Calculated properties

We ran GGA-PBEsol on rhombohedral TlKF2 [R-3m] and found that its K0 is 36 GPa. When monoclinic BaSr2CaS4 [P2/m] is calculated with optB88-vdW, the average volume per atom is 28 Å³ per atom.